DFT results

orthorhombic Cs3AuIBr [Imm2, No. 44] by AM05 (remark: doubtful: it includes the strain energy of another functional's geometry) -> energy of mixing from Cs3AuI2 and Cs3AuBr2 in the Immm structure 3.359 meV/atom